First-principles data

[DFT-LDA] YTi₆Sn₄ (R3̄m) (remark: doubtful: it includes the strain energy of another functional's geometry): enthalpy of formation = -0.47 eV atom⁻¹